Calculated properties

amorphous In-Ga oxide (In:Ga = 1:1), O atom (bonded to 3 In and 1 Ga; 3.36 Å from the defect) at an O vacancy (charge +2; the missing O was bonded to 2 In and 1 Ga; nearest metals In at 2.2 Å, In at 2.2 Å, Ga at 2.3 Å, Ga at 3.5 Å and Ga at 3.5 Å) by LAK on r2SCAN geometries (remark: such values missed their lab check; a learned potential made the glass) -> ¹⁷O quadrupole coupling constant (C_Q) 2.84 MHz
the gas-phase dissociative electron attachment e⁻ + W(O)H2 → WH2 + O⁻ by B2GP-PLYP-D3(BJ)//ωB97X-D3(BJ) (remark: not checked against measurements) -> thermochemical threshold at 0 K 6.45 eV
amorphous SiO2 film surface with an areal OH density of 4.1/nm², MoO2Cl2 adsorbed on a full inhibitor layer of acetic acid (bound by AcOH + OH* → C2H3O2* + H2O; 3.4 per nm²), less one molecule per cell,, 1.45 nm² cell by rev-vdW-DF2//r2SCAN+rVV10 (remark: not checked against measurements; one patch of a glass that a learned potential made; the slab has a lower form) -> E_ads of the molecule (negative = bound) -0.63 eV
a-AlOF, reaction Al(hfac)* + F* + Hhfac(g) → Al(hfac)2* + HF(g) at a top Al atom (originally bonded to 4 F and 2 O), in a rebuilt form of the surface, 1.39 nm² cell by ωB97M-V//r2SCAN+rVV10 (remark: not checked against measurements; a state may be metastable; one site of one small amorphous model) -> reaction energy of the ligand's uptake 0.50 eV
stepped Si(001)-(2×1) with rebonded SB steps, H-terminated except at the reaction site, reaction Ge2H6(g) → GeH3* + GeH3* (dissociative adsorption) at the two atoms of the upper terrace's last dimer (bare Si and bare Si), 4.73 nm² cell by RPBE//r2SCAN+rVV10 (remark: not checked against measurements; other bonds change too; the product isn't quite the equation's) -> overall reaction energy, from the separated reactants to the product -0.61 eV
reaction of [Co(NH3)4(H2O)2]³⁺ with NH3 in water to yield [Co(NH3)5(H2O)]³⁺ and H2O by LC-ωPBE-D3(BJ)/SMD//B3LYP-D4 with no outer waters (remark: the same calculation in ωB97M-V/SMD missed its lab check; the method's mean absolute error on like measurements is 8.8 log units) -> log10 of the association constant at 25 °C 10.0
reaction Ru(acac)2(CO)* → Ru(acac)2* + CO* on Ru(0001), acac: acetylacetonate by harmonic transition-state theory on optB88-vdW//rev-vdW-DF2 (remark: the same calculation in rev-vdW-DF2 missed its lab check on barriers) -> log10 kf(200 °C) in s⁻¹ 9.1, log10 kf(300 °C) in s⁻¹ 9.9, log10 kf(400 °C) in s⁻¹ 10.4, common logarithm of the rate constant of the back reaction in s⁻¹ per site, at 300 °C and unit coverages 9.8
ferroelectric o-phase (Pca21) Hf0.5Zr0.5O2 (001) layer between two grounded W (110) contacts, 8 cation planes thick, ordered alloy, bcc W strained to fit the film, abrupt single-domain model, polarization counted from cubic fluorite, with 1/2 O removed and 1/2 N added for each outermost cation at its top interface, polarized away from the top interface, at the interface that the polarization points away from by r2SCAN+rVV10 (remark: not checked against measurements) -> Δz_max of the film's O beyond its outermost cations 1.57 Å
Cl on O's site in amorphous InGaZnO4 (cooled at 3 K/ps), at an O site originally bonded to Zn at 1.99 Å, In at 2.03 Å, In at 2.05 Å by HISS (remark: a learned potential made the glass; not checked against measurements; one site in one model; includes a lasting rearrangement of the glass) -> (+/-) charge transition level below the CBM -0.49 eV
amorphous 10:1:1 indium-gallium-zinc oxide, In atom (bonded to 5 O; 3.83 Å from the defect) at an O vacancy (charge +2; the missing O was bonded to 2 In and 1 Ga; nearest metals In at 2.0 Å, In at 2.2 Å, Ga at 2.3 Å, In at 3.6 Å and Zn at 3.8 Å) by LAK on r2SCAN geometries (remark: such values missed their lab check, which had only other elements; a learned potential made the glass; includes a lasting rearrangement of the glass) -> C_Q(¹¹⁵In) 180 MHz
gas-phase reaction SiCl3N(C(CH3)(NCH(CH3)2))(CH(CH3)2) → SiCl3N(C(CH3)(NCH(CH3)2))(CHCH3) + CH3 by a collision-limit estimate on ωB97M(2)//PBE0-D3(BJ) with Lindemann falloff (remark: not checked against measurements) -> log10 of the upper limit to the rate constant in s⁻¹ at 300 °C in 100 Pa of N2 -10.4
monoclinic hafnia (space group #14), interstitial lithium (Li_{i}), net spin 1 μB at charge 0 and 0 μB at charge -1 by DD-r2SCAN (remark: one charge is never the lowest (negative U); the host also self-traps holes; such values missed their lab check) -> vertical photoluminescence energy for hole capture at charge -1 5.06 eV
α-Al2O3 (space group R-3c), As on Al's site, charge -3, spin 1/2, about C1 symmetry, nucleus: Al with 6 O at 1.83 to 1.98 Å, 4.56 Å from the atom with the most spin by r2SCAN on HSE06 geometries (remark: this charge is never the stable one; the isotropic part lacks core polarization) -> ²⁷Al isotropic hyperfine coupling constant 25.1 MHz, ²⁷Al anisotropic hyperfine constant b (A∥ = a + 2b) 1.35 MHz
a free-standing (-101) film of 8 cation layers cut from monoclinic (P21/c) Hf0.5Zr0.5O2, Hf and Zr in alternate planes, at +3% biaxial strain, bare by r2SCAN+rVV10 (remark: not checked against measurements) -> surface formation energy (mean of both faces, relative to the equally strained crystal) 1.56 J/m2, energy difference ΔE relative to the undeformed monoclinic (P21/c) bulk crystal 525.0 meV per cation, energy of the equally strained parent crystal relative to the unstrained bulk monoclinic (P21/c) phase 72.5 meV per cation, magnitude of the vacuum potential step across the slab 0.00 eV
interstitial Al in amorphous Al2SiO5, Fermi level at mid-gap by DD-PBE0 on r2SCAN geometries (remark: not checked against measurements; a learned potential made the glass) -> ground-state charge state 3 e
thermal ALD of NbSi2 on Si-terminated NbSi2(10-12) from NbCp(CO)4, then SiH2Cl2, doses: 10 Pa for 2 s then 100 Pa for 10 s, with 5 s purges by a mean-field microkinetic model on r2SCAN+rVV10//rev-vdW-DF2 (worse than guessing on published processes) (remark: this model missed its lab check; the model has no sink for the precursor's carbon, so any that stays limits growth; saturation is unsure, as dense layers rebuild the surface; no growth of NbSi2, with solid SiC favoured; that may be false, as this functional puts deposition too far uphill) -> net Nb atom uptake per ALD cycle at 400 °C 0.00 atoms/nm², net Si atom uptake per ALD cycle at 400 °C 0.00 atoms/nm²
the aqueous cleavage of the Ti-O bond of Ti(OH)3-OTi(OH)3 (a cluster model of TiO2) by water (helped by NH3), 3 further explicit waters, etchant at 1 mol/L, hydrolysis by r2SCAN-D4/SMD//B3LYP-D4 (remark: this method missed its lab check; includes the metal's uptake of water; the metal may hold too few waters; forms with a further bridge, which can be much lower, were left out) -> reactant-complex free energy at 25 °C, referenced to the free reactants -18.1 kJ/mol, ΔG‡ (Ti–O cleavage, 25 °C, vs. separated reactants) 22.8 kJ/mol, ΔG of the product complex vs. separated reactants (25 °C) 2.0 kJ/mol
monoclinic (P21/c) Hf0.5Zr0.5O2 with Ga on 12.5% of the cation sites and compensating vacancies on 3.12% of the O sites, clamped to the polar phase's (111) plane at -2% biaxial strain, in its own lowest orientation, one quasi-random Hf14Zr14Ga4O62 cell by r2SCAN (remark: not checked against measurements) -> mean static dielectric constant at fixed strain 20.2, εr,⊥ (static, clamped), long axis ~55° and twofold axis ~55° to the film's normal, normal within its acute angle 20.4, tr(ε∞)/3 4.58, lowest principal clamped static permittivity ε^S 15.9, intermediate principal clamped static permittivity ε^S 20.2, largest principal static relative permittivity ε^S 24.7
carbon (space group #227), interstitial hydrogen (H_{i}), in its lowest form at each charge by DD-r2SCAN -> algebraically smallest eigenvalue of Pij, the elastic dipole tensor, in the -1 charge state with EF at the valence-band edge (positive if the crystal expands) 2.3 eV, elastic dipole tensor, middle principal component, q = -1, EF at VBM, positive if the defect expands the lattice 2.3 eV, largest principal value of the elastic dipole tensor in charge state -1 with the Fermi level at the VBM (positive for lattice expansion) 42.8 eV
reaction Mo(PhEt)2(g) + 8 N2H4(g) → Mo(s) + 16 HCN(g) + 18 H2(g), PhEt: ethylbenzene by RPBE//rev-vdW-DF2 (remark: this method missed its lab check, putting depositions too far uphill) -> electronic energy change of the reaction, ΔE 16.30 eV, thermodynamic driving force as ΔG of reaction at 200 °C, each gas at 1 bar -5.67 eV, thermodynamic driving force as ΔG of reaction at 300 °C, each gas at 1 bar -9.20 eV, thermodynamic driving force as ΔG of reaction at 400 °C, each gas at 1 bar -12.79 eV
corundum-type gallium(III) oxide, interstitial cobalt (Co_{i}) by r2SCAN -> Bader charge on Co for defect charge state q = +4 1.58 e, Bader charge on Co for defect charge state q = +3 1.38 e, Bader charge on Co for defect charge state q = +1 0.78 e
SiHI adsorbed on Ni-terminated δ-Ni2Si(100) (axes b < a < c) by r2SCAN+rVV10//rev-vdW-DF2 (remark: the same calculation in rev-vdW-DF2 missed its lab check) -> ΔEf (vs. SiH4(g), HI(g), H2(g)) -2.73 eV
RhCl(CO)2* → RhCl(CO)* + CO* on Rh(111) with 7.9 CO/nm² preadsorbed, 1.01 nm² cell by harmonic transition-state theory on optB88-vdW//rev-vdW-DF2 (remark: the same calculation in rev-vdW-DF2 missed its lab check on clean surfaces' barriers; an adsorbed state may be short-lived; may be too fast, as any rise to the separated fragments isn't counted) -> log10 kf(200 °C) in s⁻¹ 8.5, log10 kf(300 °C) in s⁻¹ 9.2, log10 kf(400 °C) in s⁻¹ 9.7
solid Cr(CH2SiMe3)4 (CH2SiMe3 has SMILES C[Si](C)(C)[CH2-]), molecular crystal, space group C2/c, 2 formula units per primitive cell, an ordered model of a disordered crystal by r2SCAN+rVV10//rev-vdW-DF2 (remark: the same calculation in rev-vdW-DF2 missed its lab check on differences between like compounds) -> vibrationless sublimation energy Δ_subE at 0 K 104.8 kJ/mol, latent heat of sublimation at 298 K, estimated by subtracting 2RT from the static energy 99.9 kJ/mol
gaseous MoO2(OiPr), name: isopropoxodioxomolybdenum by ωB97M-V without VV10//ωB97X-D3(BJ) -> permanent dipole moment 4.28 D
dissociation of Al(N(CH3)2)3I* into Al(N(CH3)2)3* and I* on Al/Sc-terminated Al3Sc(111) by optB88-vdW//rev-vdW-DF2 (remark: the same calculation in rev-vdW-DF2 missed its lab check) -> forward barrier Ea,fwd, referenced to the adsorbed reactant 0.41 eV
4H-silicon carbide, beryllium substituting for carbon (BeC), on the 2a site with 4 Si neighbours at a mean 1.89 Å, in the growth that favours it most, with chemical potentials relative to the elements of -0.13 eV for Be and -0.59 eV for C by r2SCAN with HSE06 band edges (remark: an unsure finite-size correction; not checked against measurements) -> formation energy at the VBM for charge state +4 1.42 eV, formation energy at the VBM for charge state +3 2.17 eV
a regular C-C bond near the interface of SiO2 on the polar faces of 4H-SiC (model 4), 1.1 Å into the 4H-SiC from interface 1, the Si face, (0001), of 4H-SiC against SiO2, total charge 0, reaction: C-C + NH3 → C-NH2 + H-C by r2SCAN + harmonic transition-state theory (remark: one path at one site in one model; only H's modes are counted, with one too many at the saddle; no tunnelling; not checked against measurements) -> kH/kD for the forward reaction at 125 °C 1.0, kH/kD for the forward reaction at 400 °C 1.0, ratio of reverse rate constants for H and D, kr(H)/kr(D), at 125 °C 0.8, ratio of reverse rate constants for H and D, kr(H)/kr(D), at 400 °C 0.9
aqueous-phase Si–N bond cleavage by H2O, aided by H3PO4, in the SiO_xN_y model cluster Si(OSiH3)(NH2)2-NHSiH3, 3 further explicit waters, etchant at 1 mol/L, an alternative to the lowest path found, associative path by ωB97M-V/SMD//B3LYP-D4 (remark: this method missed its lab check; ωB97M-V's Si-N barriers are far below those from measured etch rates) -> Gibbs free energy of activation ΔG‡ at 25 °C for the greatest climb from the reactants or any previously reached minimum 94.3 kJ/mol
the gas-phase protolysis WCl5 + CH3OH → W(CH3O)Cl4 + HCl by transition-state theory with Eckart tunneling on r2SCAN-D4//ωB97X-D3(BJ) (remark: the same calculation in ωB97M-V missed its lab check on rates; overstated, as the saddle lies below the reactants; strong spin-orbit coupling is left out) -> base-10 logarithm of the limiting high-pressure rate constant k∞ in cm³ molecule⁻¹ s⁻¹ at 100 °C -11.6, base-10 logarithm of the limiting high-pressure rate constant k∞ in cm³ molecule⁻¹ s⁻¹ at 200 °C -12.1, base-10 logarithm of the limiting high-pressure rate constant k∞ in cm³ molecule⁻¹ s⁻¹ at 300 °C -12.3, base-10 logarithm of the limiting high-pressure rate constant k∞ in cm³ molecule⁻¹ s⁻¹ at 400 °C -12.5
amorphous In-Ga-Zn oxide (In:Ga:Zn = 4:1:1), Zn atom (with a share of the trapped electrons; neighbours O at 1.88 and 1.94 Å; nearest metal In at 2.60 Å; 4.47 Å from the defect) at interstitial H (charge -1; as a hydroxyl; nearest metals Zn at 2.5 Å, In at 2.8 Å, In at 2.8 Å, Ga at 3.0 Å and Ga at 3.1 Å) by r2SCAN ΔSCF (remark: not checked against measurements; a learned potential made the glass; it may ionize in a larger cell; metals trap two of the electrons, and in HSE06 such forms are almost never as stable as charge +1; without the cell's charged background, about 0.2 eV higher per unit of positive charge) -> Zn 2p core-level binding energy shift relative to the Zn average in the defect-free film -0.05 eV
amorphous In-Zn oxide (In:Zn = 2:1), O atom (bonded to 3 In and 1 Zn at 2.02 to 2.26 Å), defect-free, quenched sample 2 by LAK on r2SCAN geometries (remark: such values missed their lab check; a learned potential made the glass) -> ¹⁷O quadrupole coupling constant (C_Q) 2.61 MHz